Ga interstitial migration in ZrHfO4 (Pc, no. 7) (an ordered alloy, path: the lowest for long-range travel along one line, charge +1) was studied in r2SCAN (remark: a rival form or path lies close; not checked against measurements), where its activation volume for migration (positive when the barrier increases with pressure) equals 9.4 Å^3, its dE_m/dε for in-plane biaxial strain, (001) plane (ε > 0 in tension) equals -221 meV/% and its strain coefficient of the migration energy under uniaxial tension along [100] equals -66 meV/%. Al interstitial migration in diamond (C) (path: the lowest for long-range travel, charge +1) was studied in DD-r2SCAN (remark: the same calculation in r2SCAN missed its lab check), where its activation volume for migration (positive when the barrier increases with pressure) equals 1.2 Å^3, its strain derivative of the migration barrier for biaxial strain in the (001) plane (tensile positive), minimum over orientations equals -107 meV/%, its biaxial strain sensitivity of the activation energy for migration, (001) plane, tension positive, signed maximum over orientations equals -43 meV/%, its lower limit over orientations of the slope of hopping barrier versus tensile strain, uniaxial loading along [110] equals -374 meV/% and its largest (most positive) strain coefficient of the migration energy among orientations, under uniaxial tension along [110] equals 267 meV/%. Ge interstitial migration in alpha-Al2O3 (R-3c, no. 167) (path: the lowest for long-range travel, charge +4) was studied in PBEsol (remark: a rival form or path lies close; not checked against measurements), where its activation volume for migration (positive when the barrier increases with pressure) equals 7.2 Å^3, its dE_m/dε for in-plane biaxial strain, (001) plane (ε > 0 in tension) equals -25 meV/%, its lower limit over orientations of the slope of hopping barrier versus tensile strain, uniaxial loading along [100] equals -61 meV/% and its largest (most positive) strain coefficient of the migration energy among orientations, under uniaxial tension along [100] equals 23 meV/%. Pt migration by the interstitial mechanism in diamond cubic Si (Fd-3m) (path: the lowest for long-range travel, charge 0) was studied in PBEsol (remark: an unconfirmed saddle; the same calculation in r2SCAN missed its lab check), where its activation volume for migration (positive when the barrier increases with pressure) equals -4.8 Å^3, its strain derivative of the migration barrier for biaxial strain in the (001) plane (tensile positive), minimum over orientations equals 29 meV/%, its biaxial strain sensitivity of the activation energy for migration, (001) plane, tension positive, signed maximum over orientations equals 44 meV/%, its lower limit over orientations of the slope of hopping barrier versus tensile strain, uniaxial loading along [110] equals 6 meV/% and its largest (most positive) strain coefficient of the migration energy among orientations, under uniaxial tension along [110] equals 35 meV/%.